Simulation summary

ScGa2AlN4 in Cmmm, +3% biaxial strain in the (010) plane | HSE06 | theoretical smallest direct gap 1.621 eV | energy relative to the unstrained cell 17.87 meV/atom | mean in-plane stress, positive in tension 9.350 GPa
NaLuO2 in P63/mmc, at 6 GPa | N12 (remark: without LO-TO splitting) | highest zone-center phonon frequency 537 cm-1